DFT results

r2SCAN with HSE06 band edges predicts that B at an interstitial site in ferroelectric LiTaO<sub>3</sub> in R3c, No. 161 (remark: a lower state may be missing) has a most positive stable charge state of 3 e and a lower limit of the stable charge states of -1 e.
HSE06 gives a Fe substitutional on C in zinc-blende SiC (remark: this method missed its lab check) a most positive stable charge state of 3 e and a lower limit of the stable charge states of 0.00 e.
DD-RSH-CAM predicts that As on Cd's site in wurtzite CdS in P63mc (remark: a further charge may be stable) has a most positive stable charge state of 3 e and a lower limit of the stable charge states of 0.00 e.
r2SCAN with HSE06 band edges gives F at an interstitial site in anatase TiO<sub>2</sub> in I4<sub>1</sub>/amd, No. 141 (remark: a lower state may be missing; a charge may not be stable; the carriers may be the host's own) a most positive stable charge state of 3 e.
HSE06 gives interstitial C in zinc-blende GaSb in F-43m (remark: a lower state may be missing; this method missed its lab check) a most positive stable charge state of 1 e and a lower limit of the stable charge states of -1 e.
HSE06 predicts that Mo at an interstitial site in t-Te (remark: a lower state may be missing; a charge may not be stable; a further charge may be stable; this method missed its lab check) has a most positive stable charge state of 2 e and a lower limit of the stable charge states of -2 e.
r2SCAN with HSE06 band edges gives a Sn substitutional on Ge in hexagonal GeO<sub>2</sub> a most positive stable charge state of 1 e and a lower limit of the stable charge states of 0.00 e.
dielectric-dependent range-separated hybrid r2SCAN predicts that Ga_Te in free-standing monolayer 2H-MoTe<sub>2</sub> has a maximum stable charge state of 1 e and a lower limit of the stable charge-state range of -1 e.
HSE06 gives Ti on Al's site in In3AlAs4 in P-43m (an ordered alloy) (remark: this method missed its lab check) a most positive stable charge state of 1 e and a lower limit of the stable charge states of 0.00 e.
HSE06 predicts that N on Mo's site in free-standing monolayer MoSi2N4 has a maximum stable charge state of 1 e and a lower limit of the stable charge-state range of -1 e.
HSE06 gives a Sn substitutional on Sb in InSb-I (remark: this method missed its lab check) a most positive stable charge state of 0.00 e and a lower limit of the stable charge states of -1 e.
HSE06 gives As on N's site in h-BN in P63/mmc a most positive stable charge state of 1 e and a lower limit of the stable charge states of -1 e.
DD-RSH-CAM gives a Sb substitutional on Al in YAG (Y<sub>3</sub>Al<sub>5</sub>O<sub>12</sub>) in Ia-3d, No. 230 (on the 16a site with 6 O neighbours at a mean 1.92 Å) (remark: a further charge may be stable) a most positive stable charge state of 2 e and a lower limit of the stable charge states of 0.00 e.
r2SCAN with HSE06 band edges predicts that Cl at an interstitial site in monoclinic ordered Sc<sub>0.125</sub>Al<sub>0.875</sub>N in Cm, No. 8 (an ordered alloy) (remark: a lower state may be missing; a charge may not be stable; the carriers may be the host's own) has a most positive stable charge state of 4 e.
HSE06 gives As on N's site in YAl3N4 in Cm (an ordered alloy, on the 2a site with 4 Al neighbours at a mean 2.02 Å) (remark: a lower state may be missing; a charge may not be stable; a further charge may be stable; the carriers may be the host's own) a most positive stable charge state of 4 e.
DD-RSH-CAM predicts that an Au substitutional on Ga in α-Ga<sub>2</sub>O<sub>3</sub> has a most positive stable charge state of 2 e and a lower limit of the stable charge states of -2 e.
HSE06 predicts that a H substitutional on N in wurtzite GaN has a most positive stable charge state of 2 e and a lower limit of the stable charge states of 0.00 e.
r2SCAN with HSE06 band edges predicts that a substitutional Ni atom in diamond-cubic Ge (remark: a further charge may be stable; this method missed its lab check) has a most positive stable charge state of 0.00 e.
DD-RSH-CAM predicts that a Ni substitutional on Ge in zinc-blende Ge<sub>0.5</sub>Si<sub>0.5</sub> (remark: a further charge may be stable; this method missed its lab check) has a most positive stable charge state of 0.00 e.
r2SCAN with HSE06 band edges gives a substitutional K atom in cubic C in Fd-3m, No. 227 (remark: a further charge may be stable) a most positive stable charge state of 1 e and a lower limit of the stable charge states of -2 e.
DD-RSH-CAM gives a Ge substitutional on Al in zinc-blende AlP in F-43m, No. 216 (remark: a lower state may be missing; a further charge may be stable; this method missed its lab check) a most positive stable charge state of 1 e and a lower limit of the stable charge states of 0.00 e.
r2SCAN with HSE06 band edges gives interstitial Cr in Ta3N5 in Cmcm (remark: a lower state may be missing; a further charge may be stable) a most positive stable charge state of 6 e and a lower limit of the stable charge states of 0.00 e.
r2SCAN with HSE06 band edges gives Al at an interstitial site in rutile SnO<sub>2</sub> in P4<sub>2</sub>/mnm, No. 136 (remark: a further charge may be stable; a lower state may be missing) a most positive stable charge state of 3 e and a lower limit of the stable charge states of 0.00 e.
HSE06 gives complex of W_Mo and a nearby H adatom in unsupported monolayer 2H-MoSe<sub>2</sub> a maximum stable charge state of 1 e and a lower limit of the stable charge-state range of -1 e.
HSE06 gives a Zn substitutional on Mo in rhombohedral MoS<sub>2</sub> a most positive stable charge state of 0.00 e.
r2SCAN with HSE06 band edges gives a F substitutional on O in ceria (CeO<sub>2</sub>) in Fm-3m, No. 225 (remark: a further charge may be stable; this method missed its lab check) a most positive stable charge state of 1 e and a lower limit of the stable charge states of 0.00 e.
DD-RSH-CAM gives a Pd substitutional on Al in wurtzite AlN a most positive stable charge state of 2 e and a lower limit of the stable charge states of -3 e.
HSE06 predicts that a C substitutional on Ga in CuAu-I Ga<sub>0.5</sub>Al<sub>0.5</sub>As (an ordered alloy) (remark: this method missed its lab check) has a most positive stable charge state of 1 e and a lower limit of the stable charge states of -1 e.
HSE06 gives F on O's site in HfZrO4 in P21 (an ordered alloy, on the 2a site with 2 Zr + 1 Hf + 1 O neighbours at a mean 2.21 Å) (remark: this method missed its lab check) a most positive stable charge state of 1 e.
r2SCAN with HSE06 band edges predicts that a Se substitutional on O in orthorhombic Si<sub>2</sub>ON<sub>2</sub> in Cmc2<sub>1</sub>, No. 36 (remark: a further charge may be stable) has a most positive stable charge state of 1 e and a lower limit of the stable charge states of 0.00 e.
HSE06 gives a Sn substitutional on Ba in tetragonal BaTiO<sub>3</sub> in P4mm, No. 99 (remark: the perfect host is probably unstable at 0 K; a further charge may be stable) a most positive stable charge state of 2 e and a lower limit of the stable charge states of 0.00 e.
HSE06 predicts that Re on W's site beside O on Se's site in free-standing monolayer 2H-WSe2 (remark: a charge is only barely stable) has a maximum stable charge state of 1 e and a lower limit of the stable charge-state range of -1 e.